| Crystal | System | Theory | Remark | Ground-state intrinsic atomic orbital charge q$_{IAO}$ of Se [e] |
|---|---|---|---|---|
| a-HfO$_{2}$/1L-WSe$_{2}$ heterostructure | Se atom (bonded to 3 W at 2.52 to 2.53 Å; 3.0 Å from the defect's centre; 1.5 Å into the monolayer WSe2 from the interface) at an O dangling bond (backed by one Hf) (charge -1; 1.0 Å into the amorphous HfO2 from the interface) in a stack | HSE06 on HSE06+D3(BJ) geometries | one small model of the interface | -0.06 |